Calculated properties

## vanadium telluride (V2Te3) in No. 12, 2D sheet, 2 monolayers
rVV10 results
calculated band gap: 0.0 eV

## Ba2SrCa in F-43m, Cd substituting for Ca, 1 in 8
HSE06 results
remark: doubtful: it includes the strain energy of another functional's geometry
substitution energy: 0.0 eV